1. WTl2O6 in P21/c, monoclinic: r2SCAN density 9.69 g/cm³, energy above the convex hull of competing phases 25 meV/atom, cohesive energy (E_coh) 4.68 eV atom⁻¹
2. RbIn31 in I4/mmm: PBEsol density 7.21 g/cm³, energy above the convex hull of competing phases 31 meV/atom, D(E_F) 0.43 per eV per atom
3. Sn2IrLi5 in P-4m2, tetragonal: r2SCAN density 5.89 g/cm³, energy above the convex hull of competing phases 25 meV/atom, cohesive energy (E_coh) 3.10 eV atom⁻¹, D(E_F) 0.37 per eV per atom
4. Ti2MgN2 in P4/nmm, tetragonal: r2SCAN density 4.20 g/cm³, energy above the convex hull of competing phases 97 meV/atom, cohesive energy (E_coh) 5.59 eV atom⁻¹, D(E_F) 0.46 per eV per atom